Computed values

When antimony replacing sulfur (next to 3 Re) in Re1 S4 Sn1 (P-6m2, hexagonal) (substituted fraction x = 1/16) is calculated with PBE+D3(BJ), the density of states within about 0.4 eV of the Fermi level is 0.344 states/eV per atom.
We ran SCAN on CsCl-type TaMo and found that its density of states within about 0.4 eV of the Fermi level is 0.634 states/eV per atom, its Drude plasma energy (mean over directions) is 8.316 eV and its resistivity times mean free path, ρλ (mean over directions) is 6.692 10⁻¹⁶ Ω m².
We ran DFT (PBE) on a neutral carbon monovacancy (next to 2 Nb and 4 Ta) in C1 N1 Nb1 Ta1 (Pmm2, orthorhombic) (32-atom simulation cell) and found that its density of states within about 0.4 eV of the Fermi level is 0.466 states/eV per atom.
We ran PBE+D3(BJ) on Mo2 Te8 Ti1 W1 (Pm, monoclinic) and found that its density of states within about 0.4 eV of the Fermi level is 0.432 states/eV per atom.
When chlorine replacing nitrogen (site 2 of 4) in Mo1 N7 W6 (P-6m2, hexagonal) (4.76% Cl substitution) is calculated with AM05, the density of states within about 0.4 eV of the Fermi level is 0.502 states/eV per atom.
When BaIn2Al2 (Imm2) is calculated with LDA (VWN), the density of states within about 0.4 eV of the Fermi level is 0.298 states/eV per atom.
When a two-dimensional (2D) nanosheet of C2 Nb1 S4 Ta3 is calculated with rev-vdW-DF2, the density of states within about 0.4 eV of the Fermi level is 0.274 states/eV per atom.
We ran DFT (PBE) on zinc replacing aluminum (site 1 of 2) in Al2 Nb1 Ni1 (I-4m2, tetragonal) (substituted fraction x = 1/18) and found that its density of states within about 0.4 eV of the Fermi level is 0.806 states/eV per atom.
We ran optB88-vdW on Nb1 S3 Se1 W1 (P3m1, trigonal) (remark: doubtful) and found that its density of states within about 0.4 eV of the Fermi level is 0.393 states/eV per atom.
We ran DFT (PBEsol) on a neutral La-on-Y antisite in LaYNi2C4 (Pmm2) (32-atom cell) and found that its density of states within about 0.4 eV of the Fermi level is 0.378 states/eV per atom.
We ran DFT (r2SCAN) on N2 W1 Zr1 (P-6m2, hexagonal) and found that its density of states within about 0.4 eV of the Fermi level is 0.357 states/eV per atom.
When C1 Ge1 Si2 (P-4m2, tetragonal) is calculated with GFN1-xTB (tight binding), the density of states within about 0.4 eV of the Fermi level is 0.112 states/eV per atom, the shear modulus (Hill average) is 65.97 GPa, the Young's modulus (Hill average) is 168.4 GPa, the Poisson's ratio (Hill average) is 0.276, the longitudinal speed of sound in a polycrystal is 7.714 km/s and the transverse speed of sound in a polycrystal is 4.290 km/s.
We ran DFT (PBEsol) on sulfur replacing selenium in pyrite-type osmium diselenide (substituted fraction x = 1/16) (remark: doubtful) and found that its density of states within about 0.4 eV of the Fermi level is 0.083 states/eV per atom.
We ran rev-vdW-DF2 on phosphorus replacing selenium in Pt1 Se1 Te1 (P3m1, trigonal) (16.7% P substitution) and found that its density of states within about 0.4 eV of the Fermi level is 0.312 states/eV per atom.
We ran DFT (PBE) on N substituting for O (next to 1 Nb and 2 W) in WNbO4 (Cmmm) (25% N) and found that its density of states within about 0.4 eV of the Fermi level is 0.496 states/eV per atom.
When platinum replacing copper (site 2 of 2) in Cu3 Ni3 Sn2 (Pmm2, orthorhombic) (substituted fraction x = 1/12) is calculated with DFT (PBEsol), the density of states within about 0.4 eV of the Fermi level is 0.528 states/eV per atom.